First-principles data

compound; system; theory; remark; infrared intensity (per cell, field normal to the surface) [km/mol]
hydroxylated (101) face of α-cristobalite SiO2 with 4.9 OH nm⁻² present as single silanols; "band of the Si-O stretch of OH bonded to Si (mixed with the motion of the slab's own bonds; one mode per cell) at the reacting site before the step O-HfCl3* + H2Se → O-HfCl2(SeH)* + HCl (earlier: HfCl4 binds at O-H and loses Cl as HCl), simulation cell of 1.6 nm²"; rev-vdW-DF2; not checked against measurements; 1.2